Computed values

crystal & symmetry & functional & ΔEf [eV per atom] & measured \\
\hline
Ba16Mn7VO32 & C2/m & r2SCAN+U & -2.7 & - \\
Al2Mg2Te2S3 & P-3m1 & r2SCAN+rVV10 & -1.2 & - \\
Ni5GeSi & P4/mmm & r²SCAN & -0.3 & - \\
InSiS3 & R-3 & HSE06 & -0.7 & - \\
Hf2Re3Mn intermetallic & P6_3/mmc & r²SCAN & -0.4 & - \\
YScAl & P63/mmc & r²SCAN & -0.3 & - \\
monoclinic Ta6S & - & r²SCAN & -0.3 & - \\
Y4Si3 & I-43d & r²SCAN & -0.8 & - \\
Ta3Pd intermetallic & Pm-3n & r²SCAN & -0.2 & - \\
barium cobalt vanadium oxide (BaCo2V2O8) & I4_1/acd & r2SCAN+U & -2.3 & - \\
Pb16Ti15TcO48 & I4mm & r²SCAN & -2.5 & - \\
Sb2(TeO3)3 & P21/c & HSE06 & -1.0 & - \\
Th2SbP & R-3m & PBEsol & -1.2 & - \\
SmZn12 & I4/mmm & r²SCAN & -0.2 & - \\
potassium lutetium zinc selenide (KLuZnSe3) & Cmcm & r²SCAN & -1.6 & - \\
Li9Ag4 intermetallic & Fmm2 & r²SCAN & -0.1 & - \\
bixbyite In2O3 & Ia-3 & HSE06 & -1.6 & formation enthalpy = -926 kJ/mol (C-M2O3 type, 298 K) \\
NiSi64 & R-3m & r2SCANh & 0.0 & - \\
BaGeO3 & P21/c & r²SCAN & -2.5 & - \\
tetragonal MoZnSr2O6 & - & r2SCAN+rVV10 & -2.7 & - \\
BaPd2In5 intermetallic & Immm & r²SCAN & -0.6 & - \\
Hf36ZnSi17C18 & P-6m2 & r²SCAN & -0.8 & - \\
calcium magnesium fluoride (Ca26MgF54) & Fm-3m & r²SCAN & -4.2 & - \\
ZrGe2O6 & P-31m & HSE06 & -2.3 & - \\